Calculated properties

Ni3Cu3Sn2 (Pmm2), +3% biaxial strain in the (100) plane / PBEsol / density of states within about 0.2 eV of the Fermi level: 0.542 states/eV per atom / energy relative to the unstrained cell: 14.99 meV/atom / mean in-plane stress, positive in tension: 5.872 GPa
Ta3Si5 (P4/mmm), at 15 GPa / PBE / density of states within about 0.2 eV of the Fermi level: 0.738 states/eV per atom
CaCu5-type YCu5 (P6/mmm), -1.5% biaxial strain in the (0001) plane, other dimensions held / optB88-vdW (remark: doubtful: the average over energy may be far from the value at the Fermi level itself, and can even change the other way) / density of states within about 0.2 eV of the Fermi level: 0.513 states/eV per atom
ZrTi3Si3Ge (Pm) / LDA (VWN) / density of states within about 0.2 eV of the Fermi level: 0.313 states/eV per atom
InGaSb2 (R-3m) / PBEsol / density of states within about 0.2 eV of the Fermi level: 0.571 states/eV per atom / mean Fermi velocity: 9.073 10⁵ m/s
Y3Ti3Al2C2 (P4mm), +3% biaxial strain in the (100) plane / r2SCAN / density of states within about 0.2 eV of the Fermi level: 0.726 states/eV per atom
PbZnSTe (P4/mmm), at 1 GPa / SCAN / density of states within about 0.2 eV of the Fermi level: 0.305 states/eV per atom / mean Fermi velocity: 5.810 10⁵ m/s
PdBr2, sheet / LDA / density of states within about 0.2 eV of the Fermi level: 1.821 states/eV per atom
PtCuSn2 (P-3m1), +2% biaxial strain in the (0001) plane, other dimensions held / WC / density of states within about 0.2 eV of the Fermi level: 0.410 states/eV per atom / mean Fermi velocity: 8.802 10⁵ m/s / energy relative to the unstrained cell: 10.96 meV/atom / mean in-plane stress, positive in tension: 4.222 GPa
Mg2PtPd (Fm-3m) / r2SCAN / density of states within about 0.2 eV of the Fermi level: 0.353 states/eV per atom / mean Fermi velocity: 8.132 10⁵ m/s
fluorite-type PtGa2 (Fm-3m) / PBE / density of states within about 0.2 eV of the Fermi level: 0.419 states/eV per atom / mean Fermi velocity: 9.733 10⁵ m/s
copper(I) aluminate (I-42d) / PBE (remark: doubtful) / density of states within about 0.2 eV of the Fermi level: 0.111 states/eV per atom